First-principles data

[DD-PBE0 on HSE06 geometries] sapphire (alumina), Au_Al, charge +1, spin 1/2, about C1 symmetry, nucleus: O with 3 Al at 1.91 to 2.08 Å and 1 Au at 2.01 Å, 2.01 Å from the atom with the most spin: isotropic hyperfine parameter a for ¹⁷O = -16.1 MHz, axial component of the ¹⁷O hyperfine tensor, (A∥ − A_iso)/2 = -7.13 MHz, e²qQ/h for ¹⁷O = -6.99 MHz, net spin within the atom's Voronoi cell = 0.035 electrons
[PBEsol on HSE06 geometries] monoclinic zirconia, C_O–La_Zr center, charge 0, spin 1/2, on the O site with 4 Zr at a mean 2.21 Å, about C1 symmetry, nucleus: O with 4 Zr at 2.13 to 2.39 Å, 2.63 Å from the atom with the most spin: isotropic hyperfine parameter a for ¹⁷O = -8.60 MHz, axial component of the ¹⁷O hyperfine tensor, (A∥ − A_iso)/2 = -4.11 MHz, e²qQ/h for ¹⁷O = -1.25 MHz, net spin within the atom's Voronoi cell = 0.028 electrons
[DD-PBE0 on HSE06 geometries] monoclinic HfO2 in P21/c, La on Hf's site next to Ta on Hf's site, charge +1, spin 1/2, about C1 symmetry, nucleus: O with 2 Hf at 2.04 to 2.09 Å, 1 O at 2.09 Å and 1 La at 2.35 Å, with the most spin: isotropic hyperfine parameter a for ¹⁷O = -54.4 MHz, axial component of the ¹⁷O hyperfine tensor, (A∥ − A_iso)/2 = -78.1 MHz, e²qQ/h for ¹⁷O = -7.71 MHz, net spin within the atom's Voronoi cell = 0.469 electrons